When FePtNi6 (space group P4/mmm) (+0.5% biaxial strain in the (110) plane) is calculated with GGA-PBEsol, the magnetic moment is 0.86 μB/atom. We ran GGA-PBEsol on CoGa2O4 (space group Fd-3m, no. 227) (under uniaxial strain of +2% in the [110] direction) and found that its magnetic moment is 0.00 μB/atom. We ran r²SCAN on Cr2As (space group P4/nmm, no. 129) (+1% (001) biaxial strain) (remark: doubtful) and found that its magnetic moment is 0.00 μB/atom. We ran LDA+U on CuZrWO6 (space group P42nm) (+2% biaxial strain in the (110) plane) (remark: doubtful) and found that its magnetic moment is 0.11 μB/atom. When HfTiCr4 (space group P-3m1) is calculated with GGA-PBE, the magnetic moment is 0.00 μB/atom. When CrZrCN (space group R3m, no. 160) (-1.5% (0001) biaxial strain) is calculated with GGA-PBEsol (remark: not the ground state), the magnetic moment is 0.50 μB/atom. We ran PBE+U on Eu2Rh3Pb5 (space group Cmc21) and found that its magnetic moment is 1.42 μB/atom. We ran WC on Co3Bi2S2 (space group C2/m, no. 12) and found that its magnetic moment is 0.13 μB/atom.